## GaN (gallium nitride) [P63mc, No. 186], wurtzite structure, under a constant hydrostatic pressure of 8 GPa, in shear on (0001) along [1-100], other stresses relaxed, stress and strain counted from the hydrostatic state
r2SCAN results
Ga-N bond length (most elongated bond of this type) under a shear strain of 0%: 1.931 Å
Ga-N bond length (most elongated bond of this type) under a shear strain of 1.4%: 1.931 Å
Ga-N bond length (most elongated bond of this type) under a shear strain of 3.5%: 1.931 Å
Ga-N bond length (most elongated bond of this type) under a shear strain of 7%: 1.934 Å
Ga-N bond length (most elongated bond of this type) under a shear strain of 10.5%: 1.939 Å
Ga-N bond length (most elongated bond of this type) under a shear strain of 14%: 1.946 Å